First-principles data

Calculations on phosphorus substituting for selenium in ordered InSe$_{0.5}$S$_{0.5}$ (P$\bar{6}$m2, hexagonal) (25% P doping) with DFT-HSE06 (remark: doubtful) yield a M$_{tot}$ per cell of 0.125 μ_B and a highest spin magnetic moment among all atomic sites of 0.030 μ_B. With PBEsol+D3(BJ), we obtain for gallium substituting for silicon (site 2 of 2) in GeSi$_2$N$_4$ (P2$_1$/m, monoclinic) (25% Ga doping) (remark: doubtful) a M$_{tot}$ per cell of 0.470 μ_B and a highest spin magnetic moment among all atomic sites of 0.227 μ_B. Calculations on SrCu$_3$O$_4$ (P4/mmm, tetragonal) with DFT-HSE06 yield a density of states N(E) averaged over approximately E$_F$ ± 0.4 eV of 0.012 states/eV per atom and a highest spin magnetic moment among all atomic sites of 0.758 μ_B. With DFT (LDA), we obtain for a neutral scandium vacancy defect in Sc$_2$ZrAlC (P4/mmm, tetragonal) (30-atom supercell, elemental reference states) (remark: doubtful: it includes the strain energy of another functional's geometry) a defect formation energy of 4.13 eV. With DFT-PBEsol, we obtain for Ge substituting for Al in KAlSiO4 (I-4) (1 in 4) a M$_{tot}$ per cell of 1 μ_B and a highest spin magnetic moment among all atomic sites of 0.271 μ_B. Calculations on SrPt$_2$Zn$_4$ (P4$_2$/mnm, tetragonal) with HSE03 yield a density of states N(E) averaged over approximately E$_F$ ± 0.4 eV of 0.253 states/eV per atom. Calculations on a neutral titanium vacancy defect (site 1 of 4) in Ti$_4$WAl$_2$C$_3$ (R3m, rhombohedral) (40-atom supercell, elemental reference states) with PET-MAD-S 1.6 (machine-learned potential) yield a defect formation energy of 6.12 eV. With DFT-HSE06, we obtain for palladium substituting for nickel (site 3 of 3) in ScNi$_7$ (P$\bar{6}$m2, hexagonal) (1 out of 21) (remark: doubtful: the run may have ended in a false, metastable or unconverged electronic or spin state) a density of states N(E) averaged over approximately E$_F$ ± 0.4 eV of 0.285 states/eV per atom, a spin polarization near the Fermi level of -26.28 %, a M$_{tot}$ per cell of 12.75 μ_B and a highest spin magnetic moment among all atomic sites of 1.018 μ_B. Calculations on Hf$_2$CoNi (P4/mmm, tetragonal) with DFT-HSE06 yield a density of states N(E) averaged over approximately E$_F$ ± 0.4 eV of 0.635 states/eV per atom. With MS0, we obtain for indium substituting for aluminum in BiRu$_2$AlO$_6$ (R3, rhombohedral) (1 out of 4) (remark: doubtful: it includes the strain energy of another functional's geometry) an energy of substitution of 3.49 eV. Calculations on a sheet of Hf2TaS4Se2 (C2/m) (3 layers) with SCAN+rVV10 yield a density of states N(E) averaged over approximately E$_F$ ± 0.2 eV of 0.330 states/eV per atom. Calculations on a (010)-oriented surface of Mg$_3$Se$_2$Te (Cc, monoclinic) (t$_{film}$ = 6.5 Å) with MGGAC yield a valence band maximum below the vacuum level of 6.37 eV. Calculations on a (001)-oriented surface of Fe$_4$B$_3$ (C2/c, monoclinic) (t$_{film}$ = 3.7 Å) with DFT-r2SCAN yield a density of states N(E) averaged over approximately E$_F$ ± 0.2 eV of 0.428 states/eV per atom, a spin polarization near the Fermi level of -10.26 % and a highest spin magnetic moment among all atomic sites of 2.756 μ_B. Calculations on a (110)-oriented surface of Y$_3$Ru$_2$Zn (P4/mmm, tetragonal) (t$_{film}$ = 4.8 Å) with DFT-r2SCAN yield a surface energy of 1.33 J m-2. Calculations on a (110)-oriented surface of Sr$_2$Au$_2$Bi (Cmmm, orthorhombic) (t$_{film}$ = 13.5 Å) with DFT-r2SCAN yield a theoretical band gap of 0.00 eV. With DFT-HSE06, we obtain for a neutral platinum-on-silver antisite in Zr$_4$PtAg (P4/mmm, tetragonal) (24-atom supercell, elemental reference states) (remark: doubtful: it includes the strain energy of another functional's geometry) a defect formation energy of -1.93 eV.